- hexagonal Pb3Mg (space group P-6m2, hexagonal): RPBE bulk modulus K 32 GPa
- orthorhombic ordered W0.75Mo0.25Se2 (space group Pmm2, orthorhombic), -1.5% equibiaxial strain in (010): r²SCAN+rVV10 theoretical energy band gap 0.95 eV
- zinc-blende GaN (space group F-43m): HSEsol theoretical lowest direct band-gap energy E_dir 2.996 eV; vs measured: band gap 3.23 eV (zincblende, 298 K)
- rock-salt TaC (space group Fm-3m, cubic): WC density of states N(E) averaged over approximately EF ± 0.2 eV 0.317 states/eV per atom, average vF 9.525 10⁵ m/s
- MnNBr (space group P-6m2), at 2 GPa: rVV10 (remark: not the ground state) net spin moment 1.33 Bohr magnetons per atom
- TaReS2Se2 (space group P3m1): SCAN density of states N(E) averaged over approximately EF ± 0.2 eV 0.707 states/eV per atom, largest single-site spin moment (m_max) 0.001 μ_B
- trigonal SnSi5 (space group P3m1, trigonal), +1.2% equibiaxial strain in (0001): PBEsol lowest Γ-point phonon frequency excluding acoustic modes (imaginary reported as negative) 64.13 cm-1
- monoclinic ordered Ta0.5Nb0.5P2 (space group Cm, monoclinic), +1.2% [100] uniaxial strain: PBEsol volume per atom 15.7 Å^3/atom
- monoclinic ordered CdTe0.5Se0.5 (space group Cm, monoclinic), +3% strain along [010], no Poisson relaxation: vdW-DF-cx theoretical lowest direct band-gap energy E_dir 0.491 eV
- monoclinic Bi4AsO4Br (space group C2/m, monoclinic), -2% equibiaxial strain in (001): SevenNet-l3i5 (machine-learned potential) volume per atom 19.8 Å^3/atom
- HfZrSn2Se8, sheet, +1.5% biaxial strain in its plane: LDA (remark: doubtful) density of states N(E) averaged over approximately EF ± 0.2 eV 0.202 states/eV per atom
- trigonal Mn2NaF6 (space group P321, trigonal): PBE+U net spin moment 1.00 Bohr magnetons per atom